Within r2SCAN with spin–orbit coupling + Boltzmann transport with a constant mean free path, Heusler Ni2ZnGe (r2SCAN-relaxed structure) (remark: the same calculation in r2SCAN missed its lab check) is found to have an ordinary RH at 295 K (low-field limit, negative if electron-like) of 0.502 ×10⁻¹⁰ m³/C.
Within LAK + Boltzmann transport with a constant relaxation time, Lu2Pd2In (P4/mbm) (r2SCAN structure) (remark: the same calculation in r2SCAN missed its lab check on Hall coefficients for a constant mean free path) is found to have an ordinary low-field Hall coefficient RH for B ∥ a at 295 K (negative for electrons) of -2.37 ×10⁻¹⁰ m³/C, a low-field ordinary Hall coeff. (295 K, B ∥ c, n-type negative) of -14.5 ×10⁻¹⁰ m³/C and a low-field ordinary Hall constant at 295 K, averaged over field directions (positive if hole-like) of -6.41 ×10⁻¹⁰ m³/C.
Within r2SCAN with spin–orbit coupling + Boltzmann transport with a constant relaxation time, Nb5Te4 (I4/m) (r2SCAN structure) (remark: the same calculation in r2SCAN missed its lab check on Hall coefficients for a constant mean free path; the mean Hall coefficient's sign depends on the scattering that is assumed) is found to have an ordinary low-field Hall coefficient RH for B ∥ a at 295 K (negative for electrons) of -1.00 ×10⁻¹⁰ m³/C, a low-field ordinary Hall coeff. (295 K, B ∥ c, n-type negative) of -5.65 ×10⁻¹⁰ m³/C and a low-field ordinary Hall constant at 295 K, averaged over field directions (positive if hole-like) of -2.56 ×10⁻¹⁰ m³/C.
Within PBEsol + Boltzmann transport with a constant relaxation time, rocksalt scandium phosphide (Fm-3m, No. 225) (r2SCAN-relaxed structure) (remark: the same calculation in r2SCAN missed its lab check on Hall coefficients for a constant mean free path; the mean Hall coefficient's sign depends on the scattering that is assumed) is found to have an ordinary RH at 295 K (low-field limit, negative if electron-like) of -2.67 ×10⁻¹⁰ m³/C.
Hf3Te2 (I4/mmm) (r2SCAN structure) was studied in r2SCAN + Boltzmann transport with a constant relaxation time (remark: this method missed its lab check on Hall coefficients for a constant mean free path; without dispersion, so weakly bound layers or chains may lie too far apart; so anisotropic that a polycrystal's value can lie far from the mean), where its ordinary low-field Hall coefficient RH for B ∥ a at 295 K (negative for electrons) equals 6.23 ×10⁻¹⁰ m³/C, its low-field ordinary Hall coeff. (295 K, B ∥ c, n-type negative) equals -3.88 ×10⁻¹⁰ m³/C and its low-field ordinary Hall constant at 295 K, averaged over field directions (positive if hole-like) equals 2.86 ×10⁻¹⁰ m³/C.
RuAl6 (Cmcm, No. 63) (structure optimized with r2SCAN, axes chosen so that c > a > b) was studied in r2SCAN + Boltzmann transport with a constant relaxation time (remark: this method missed its lab check on Hall coefficients for a constant mean free path; a component's sign depends on the scattering that is assumed; so anisotropic that a polycrystal's value can lie far from the mean), where its ordinary low-field Hall coefficient RH for B ∥ a at 295 K (negative for electrons) equals 0.678 ×10⁻¹⁰ m³/C, its ordinary RH (B ∥ b, B → 0, 295 K) equals 8.86 ×10⁻¹⁰ m³/C, its low-field ordinary Hall coeff. (295 K, B ∥ c, n-type negative) equals 20.8 ×10⁻¹⁰ m³/C and its low-field ordinary Hall constant at 295 K, averaged over field directions (positive if hole-like) equals 10.1 ×10⁻¹⁰ m³/C.
Within LAK + Boltzmann transport with a constant mean free path, NiAs-type RhBi (P63/mmc, No. 194) (r2SCAN-relaxed structure) (remark: the same calculation in r2SCAN missed its lab check; the lattice has imaginary phonons at 295 K in one or more functionals; the mean Hall coefficient's sign depends on the scattering that is assumed) is found to have an ordinary low-field Hall coefficient RH for B ∥ a at 295 K (negative for electrons) of -0.161 ×10⁻¹⁰ m³/C, a low-field ordinary Hall coeff. (295 K, B ∥ c, n-type negative) of 0.319 ×10⁻¹⁰ m³/C and a low-field ordinary Hall constant at 295 K, averaged over field directions (positive if hole-like) of -0.001 ×10⁻¹⁰ m³/C.
Within LAK + Boltzmann transport with a constant relaxation time, ZrCuSn (Pnma, No. 62) (structure optimized with r2SCAN, axes chosen so that c > a > b) (remark: the same calculation in r2SCAN missed its lab check on Hall coefficients for a constant mean free path; so anisotropic that a polycrystal's value can lie far from the mean) is found to have an ordinary low-field Hall coefficient RH for B ∥ a at 295 K (negative for electrons) of 16.6 ×10⁻¹⁰ m³/C, an ordinary RH (B ∥ b, B → 0, 295 K) of 3.63 ×10⁻¹⁰ m³/C, a low-field ordinary Hall coeff. (295 K, B ∥ c, n-type negative) of -0.890 ×10⁻¹⁰ m³/C and a low-field ordinary Hall constant at 295 K, averaged over field directions (positive if hole-like) of 6.45 ×10⁻¹⁰ m³/C.
Within r2SCAN with spin–orbit coupling + Boltzmann transport with a constant relaxation time, LaNi2Sn2 (I4/mmm, No. 139) (r2SCAN-relaxed structure) (remark: the same calculation in r2SCAN missed its lab check on Hall coefficients for a constant mean free path) is found to have an ordinary low-field Hall coefficient RH for B ∥ a at 295 K (negative for electrons) of 2.69 ×10⁻¹⁰ m³/C, a low-field ordinary Hall coeff. (295 K, B ∥ c, n-type negative) of -0.961 ×10⁻¹⁰ m³/C and a low-field ordinary Hall constant at 295 K, averaged over field directions (positive if hole-like) of 1.47 ×10⁻¹⁰ m³/C.
half-Heusler MgNiSb (r2SCAN-relaxed structure) was studied in r2SCAN with spin–orbit coupling + Boltzmann transport with a constant relaxation time (remark: the same calculation in r2SCAN missed its lab check on Hall coefficients for a constant mean free path), where its ordinary RH at 295 K (low-field limit, negative if electron-like) equals 1.76 ×10⁻¹⁰ m³/C.
LiHg3 (P63/mmc, No. 194) (r2SCAN-relaxed structure) was studied in PBEsol + Boltzmann transport with a constant relaxation time (remark: the same calculation in r2SCAN missed its lab check on Hall coefficients for a constant mean free path), where its ordinary low-field Hall coefficient RH for B ∥ a at 295 K (negative for electrons) equals -1.34 ×10⁻¹⁰ m³/C, its low-field ordinary Hall coeff. (295 K, B ∥ c, n-type negative) equals -1.76 ×10⁻¹⁰ m³/C and its low-field ordinary Hall constant at 295 K, averaged over field directions (positive if hole-like) equals -1.48 ×10⁻¹⁰ m³/C.
Sc2Pt (Pnma, No. 62) (structure optimized with r2SCAN, axes chosen so that c > a > b) was studied in PBEsol + Boltzmann transport with a constant relaxation time (remark: the same calculation in r2SCAN missed its lab check on Hall coefficients for a constant mean free path; so anisotropic that a polycrystal's value can lie far from the mean), where its ordinary low-field Hall coefficient RH for B ∥ a at 295 K (negative for electrons) equals -4.30 ×10⁻¹⁰ m³/C, its ordinary RH (B ∥ b, B → 0, 295 K) equals 5.05 ×10⁻¹⁰ m³/C, its low-field ordinary Hall coeff. (295 K, B ∥ c, n-type negative) equals 0.514 ×10⁻¹⁰ m³/C and its low-field ordinary Hall constant at 295 K, averaged over field directions (positive if hole-like) equals 0.424 ×10⁻¹⁰ m³/C.
hexagonal close-packed rhenium (r2SCAN-relaxed structure) was studied in HSE06 + Boltzmann transport with a constant relaxation time (remark: the same calculation in r2SCAN missed its lab check on Hall coefficients for a constant mean free path; the lattice has imaginary phonons at 295 K in one or more functionals), where its ordinary low-field Hall coefficient RH for B ∥ a at 295 K (negative for electrons) equals 0.959 ×10⁻¹⁰ m³/C, its low-field ordinary Hall coeff. (295 K, B ∥ c, n-type negative) equals 2.17 ×10⁻¹⁰ m³/C and its low-field ordinary Hall constant at 295 K, averaged over field directions (positive if hole-like) equals 1.36 ×10⁻¹⁰ m³/C.
Within PBEsol + Boltzmann transport with a constant mean free path, LuPt2Si (Pnma, No. 62) (r²SCAN geometry, cell setting with c < b < a) (remark: the same calculation in r2SCAN missed its lab check) is found to have an ordinary low-field Hall coefficient RH for B ∥ a at 295 K (negative for electrons) of -2.54 ×10⁻¹⁰ m³/C, an ordinary RH (B ∥ b, B → 0, 295 K) of -6.10 ×10⁻¹⁰ m³/C, a low-field ordinary Hall coeff. (295 K, B ∥ c, n-type negative) of -2.22 ×10⁻¹⁰ m³/C and a low-field ordinary Hall constant at 295 K, averaged over field directions (positive if hole-like) of -3.62 ×10⁻¹⁰ m³/C.
Within LAK + Boltzmann transport with a constant mean free path, ZrSn2 (Fddd) (r2SCAN structure, axes a < b < c) (remark: the same calculation in r2SCAN missed its lab check; the mean Hall coefficient's sign depends on the scattering that is assumed) is found to have an ordinary low-field Hall coefficient RH for B ∥ a at 295 K (negative for electrons) of 3.66 ×10⁻¹⁰ m³/C, an ordinary RH (B ∥ b, B → 0, 295 K) of 2.67 ×10⁻¹⁰ m³/C, a low-field ordinary Hall coeff. (295 K, B ∥ c, n-type negative) of 1.53 ×10⁻¹⁰ m³/C and a low-field ordinary Hall constant at 295 K, averaged over field directions (positive if hole-like) of 2.62 ×10⁻¹⁰ m³/C.
Within HSE06 + Boltzmann transport with a constant mean free path, Hf2Ga3 (Fdd2) (r2SCAN structure, axes c < a < b) (remark: the same calculation in r2SCAN missed its lab check) is found to have an ordinary low-field Hall coefficient RH for B ∥ a at 295 K (negative for electrons) of 3.18 ×10⁻¹⁰ m³/C, an ordinary RH (B ∥ b, B → 0, 295 K) of 1.10 ×10⁻¹⁰ m³/C, a low-field ordinary Hall coeff. (295 K, B ∥ c, n-type negative) of 8.35 ×10⁻¹⁰ m³/C and a low-field ordinary Hall constant at 295 K, averaged over field directions (positive if hole-like) of 4.21 ×10⁻¹⁰ m³/C.
Within r2SCAN + Boltzmann transport with a constant relaxation time, Hf4CuP (P4/mcc, No. 124) (r2SCAN-relaxed structure) (remark: this method missed its lab check on Hall coefficients for a constant mean free path) is found to have an ordinary low-field Hall coefficient RH for B ∥ a at 295 K (negative for electrons) of 1.22 ×10⁻¹⁰ m³/C, a low-field ordinary Hall coeff. (295 K, B ∥ c, n-type negative) of 1.91 ×10⁻¹⁰ m³/C and a low-field ordinary Hall constant at 295 K, averaged over field directions (positive if hole-like) of 1.45 ×10⁻¹⁰ m³/C.
marcasite-type copper diselenide (r²SCAN geometry, c < a < b setting) was studied in LAK + Boltzmann transport with a constant relaxation time (remark: the same calculation in r2SCAN missed its lab check on Hall coefficients for a constant mean free path), where its ordinary low-field Hall coefficient RH for B ∥ a at 295 K (negative for electrons) equals 1.54 ×10⁻¹⁰ m³/C, its ordinary RH (B ∥ b, B → 0, 295 K) equals 2.56 ×10⁻¹⁰ m³/C, its low-field ordinary Hall coeff. (295 K, B ∥ c, n-type negative) equals 3.62 ×10⁻¹⁰ m³/C and its low-field ordinary Hall constant at 295 K, averaged over field directions (positive if hole-like) equals 2.58 ×10⁻¹⁰ m³/C.
Within PBEsol + Boltzmann transport with a constant relaxation time, osmium digermanide (C2/m, No. 12) (crystal structure from r²SCAN, cell edges b, c, a in order of increasing length) (remark: the same calculation in r2SCAN missed its lab check on Hall coefficients for a constant mean free path; it has a gap, or nearly one, in some functional, so may be no metal; a component's sign depends on the scattering that is assumed; so anisotropic that a polycrystal's value can lie far from the mean) is found to have a low-field ordinary Hall constant at 295 K, averaged over field directions (positive if hole-like) of -2.41 ×10⁻¹⁰ m³/C.
Within HSE06 + Boltzmann transport with a constant relaxation time, Pt5Ga3 (Cmmm) (r2SCAN structure, axes c < a < b) (remark: the same calculation in r2SCAN missed its lab check on Hall coefficients for a constant mean free path; the lattice has imaginary phonons at 295 K in one or more functionals; so anisotropic that a polycrystal's value can lie far from the mean) is found to have an ordinary low-field Hall coefficient RH for B ∥ a at 295 K (negative for electrons) of -0.851 ×10⁻¹⁰ m³/C, an ordinary RH (B ∥ b, B → 0, 295 K) of -1.97 ×10⁻¹⁰ m³/C, a low-field ordinary Hall coeff. (295 K, B ∥ c, n-type negative) of -0.467 ×10⁻¹⁰ m³/C and a low-field ordinary Hall constant at 295 K, averaged over field directions (positive if hole-like) of -1.10 ×10⁻¹⁰ m³/C.
Li7Ge2 (Cmmm) (r2SCAN structure, axes c < a < b) was studied in LAK + Boltzmann transport with a constant mean free path (remark: the same calculation in r2SCAN missed its lab check; so anisotropic that a polycrystal's value can lie far from the mean), where its ordinary low-field Hall coefficient RH for B ∥ a at 295 K (negative for electrons) equals -13.2 ×10⁻¹⁰ m³/C, its ordinary RH (B ∥ b, B → 0, 295 K) equals -9.58 ×10⁻¹⁰ m³/C, its low-field ordinary Hall coeff. (295 K, B ∥ c, n-type negative) equals 17.3 ×10⁻¹⁰ m³/C and its low-field ordinary Hall constant at 295 K, averaged over field directions (positive if hole-like) equals -1.81 ×10⁻¹⁰ m³/C.
Within HSE06 + Boltzmann transport with a constant mean free path, LiCaSi2 (Pnma, No. 62) (structure optimized with r2SCAN, axes chosen so that c > a > b) (remark: the same calculation in r2SCAN missed its lab check; so anisotropic that a polycrystal's value can lie far from the mean) is found to have an ordinary low-field Hall coefficient RH for B ∥ a at 295 K (negative for electrons) of 4.36 ×10⁻¹⁰ m³/C, an ordinary RH (B ∥ b, B → 0, 295 K) of 9.05 ×10⁻¹⁰ m³/C, a low-field ordinary Hall coeff. (295 K, B ∥ c, n-type negative) of 4.93 ×10⁻¹⁰ m³/C and a low-field ordinary Hall constant at 295 K, averaged over field directions (positive if hole-like) of 6.11 ×10⁻¹⁰ m³/C.
Within LAK + Boltzmann transport with a constant mean free path, YPd2Ga (Pnma) (r2SCAN structure, axes c < b < a) (remark: the same calculation in r2SCAN missed its lab check) is found to have an ordinary low-field Hall coefficient RH for B ∥ a at 295 K (negative for electrons) of 1.67 ×10⁻¹⁰ m³/C, an ordinary RH (B ∥ b, B → 0, 295 K) of 3.01 ×10⁻¹⁰ m³/C, a low-field ordinary Hall coeff. (295 K, B ∥ c, n-type negative) of 4.21 ×10⁻¹⁰ m³/C and a low-field ordinary Hall constant at 295 K, averaged over field directions (positive if hole-like) of 2.96 ×10⁻¹⁰ m³/C.
antiperovskite Y3AlC (r2SCAN-relaxed structure) was studied in HSE06 + Boltzmann transport with a constant mean free path (remark: the same calculation in r2SCAN missed its lab check; its Fermi surface is small, so slight doping could change this greatly), where its ordinary RH at 295 K (low-field limit, negative if electron-like) equals -155 ×10⁻¹⁰ m³/C.